Calculated properties

[r2SCAN meta-GGA] Cu2 Na1 Nb1 S4 (Ama2): optical permittivity ε_opt = 4.80, RI = 2.19, birefringence δ = 0.304, electronic zero-frequency reflectivity R(0) = 0.139, electronic polarizability αe = 25.5 Å³ per formula unit, wavenumber of the highest-lying longitudinal polar phonon = 471 cm^-1
[r2SCAN meta-GGA] cesium nitrite (CsNO2) (P3121): optical permittivity ε_opt = 2.43, phonon contribution to the static permittivity = 3.92, RI = 1.56, birefringence δ = 0.069, electronic zero-frequency reflectivity R(0) = 0.048, electronic polarizability αe = 6.19 Å³ per formula unit
[HSE06 hybrid DFT] γ-manganese(II) sulfide: optical permittivity ε_opt = 5.02, RI = 2.24, birefringence δ = 0.026, electronic zero-frequency reflectivity R(0) = 0.147, electronic polarizability αe = 5.85 Å³ per formula unit [observed: electronic permittivity = 6 (γ), refractive index = 2.45 (wurtzite, at 589 nm, mean over directions)]
[HSE06 hybrid DFT] As2 Ba2 O1 Sr2 (I4/mmm): optical permittivity ε_opt = 6.91, RI = 2.63, birefringence δ = 0.152, electronic zero-frequency reflectivity R(0) = 0.201, electronic polarizability αe = 32.5 Å³ per formula unit